{"compound": "orthorhombic HfSi₂ (010)/fcc Cu (100) interface", "method": "r²SCAN+rVV10", "ideal work of separation (W_sep) [J m⁻²]": 4.26, "smallest cross-interface atomic separation [Å]": 2.38, "junction contact potential [eV]": -0.155}